[r2SCAN] In1 Ti3 (space group Pm-3n, cubic): ratio of absorption cross-section to particle volume for a small sphere suspended in water at wavelengths of 400 to 700 nm = 17 μm²/μm³, ratio of absorption cross-section to particle volume for a small sphere suspended in water at wavelengths of 700 to 1350 nm = 4.5 μm²/μm³
[r2SCAN] B1 Co2 La1 P1 (space group I4mm, tetragonal): Vzz(La) = -11.9 ×10²¹ V/m², ηQ(La) = 0.00, La quadrupolar coupling constant CQ (absolute value) = 59.5 MHz, highest NQR transition frequency for La = 12.7 MHz, Vzz(Co) = 2.92 ×10²¹ V/m², ηQ(Co) = 0.59
[r2SCAN] Pt3 Si2 (space group Cmcm, orthorhombic): elastic stiffness C11 = 226 GPa, elastic stiffness C12 = 176 GPa, elastic stiffness C13 = 186 GPa, elastic stiffness C22 = 322 GPa, elastic stiffness C23 = 201 GPa, elastic stiffness C33 = 369 GPa
[r²SCAN+rVV10] H2 I1 Rb1 Se1 (space group Pmma, orthorhombic): Vzz(Rb) = 3.42 ×10²¹ V/m², ηQ(Rb) = 0.26, Rb quadrupolar coupling constant CQ (absolute value) = 11.0 MHz, highest NQR transition frequency for Rb = 5.58 MHz, Vzz(H) = 1.47 ×10²¹ V/m², ηQ(H) = 0.15
[r2SCAN] Cu1 Ga1 Sc1 Zr1 (space group F-43m, cubic): intensity reflection coefficient at 450 nm = 45 %, intensity reflection coefficient at 550 nm = 45 %, intensity reflection coefficient at 633 nm = 51 %, intensity reflection coefficient at 650 nm = 52 %
[r²SCAN+U] SrFeOsO6 (space group P312): Fe 3d orbital occupancy per atom = 5.6, centroid of the occupied Fe 3d PDOS (EF = 0) = -6.37 eV, Os 5d orbital occupancy per atom = 4.8, centroid of the occupied Os 5d PDOS (EF = 0) = -6.31 eV, O 2p orbital occupancy per atom = 4.9, centroid of the occupied O 2p PDOS (EF = 0) = -3.77 eV
[r2SCAN] Ir1 Ni4 Zn3 (space group Pmma, orthorhombic), iridium-193 Mössbauer spectra: δIS (Ir, rel. to Ir metal) = 0.59 mm/s
[r²SCAN+rVV10 shifted to the HSE06 gap] Ba1 Ca1 Cl6 Mg1 (space group P-31c, trigonal): direct optical absorption onset E_onset at 1 μm⁻¹ = 7.07 eV, theoretical onset–gap separation (E_onset − E_gap) = 0.13 eV, direct optical absorption onset E_onset at 10 μm⁻¹ = 7.45 eV, direct contribution to the absorption coefficient at 589 nm = 0.00 per μm, photovoltaic efficiency limit of a 0.5 μm film from direct optical transitions = 0.0 %
[r²SCAN+U] Cl6 Ni1 Pu1 Tl1 (space group P-31c, trigonal): net magnetic moment μ = 0.00 Bohr magnetons per atom
[r²SCAN+U] Ag2 Cu1 Mn1 O4 (space group P2/m, monoclinic): average QTAIM charge of Ag = 0.54 e, average QTAIM charge of Cu = 1.26 e, average QTAIM charge of Mn = 1.99 e, average QTAIM charge of O = -1.08 e
[r²SCAN+U] Cr2P5O16 (space group P2/c): energy above hull (E_hull) = 9 meV/atom, mass density = 2.77 g/cm³
[HSE06] C6H5ClIN (space group P212121): theoretical band-gap energy = 4.01 eV
[r²SCAN+U+rVV10] Cl10 Cs3 O1 W2 (space group I4/mmm, tetragonal): theoretical lowest direct bandgap = 1.21 eV, theoretical electronic band gap Eg with SOC included = 1.13 eV
[r2SCAN] AgWAsO6 (space group P-31c): energy above hull (E_hull) = 100 meV/atom, cohesive energy (E_coh) = 4.89 eV per atom, mass density = 6.77 g/cm³, formation energy per atom including spin-orbit coupling = -1.469 eV per atom
[r2SCAN] Ag1 O3 Ru1 (space group Pmmm, orthorhombic): average volume per atom = 12.0 Å³/atom
[r²SCAN+U+rVV10] Cl8 Cs1 Cu1 Mn2 (space group P-3, trigonal): Cs 5p orbital occupancy per atom = 6.0, cesium 5p band centre (filled states only, valence band top at zero) = -6.11 eV, Cu 3d orbital occupancy per atom = 9.2, copper 3d band centre (filled states only, valence band top at zero) = -3.28 eV, Mn 3d orbital occupancy per atom = 5.2, manganese 3d band centre (filled states only, valence band top at zero) = -2.83 eV